Calculated properties

Compound & Symmetry & Functional & Formation energy from the elements [eV atom⁻¹] & experiment \\
\hline
AuZn3 & Pm-3m & PET-OMat-S (machine-learned potential) & -0.13 & AuZn3 (Pm-3n): formation enthalpy -93.8 kJ/mol (298 K) \\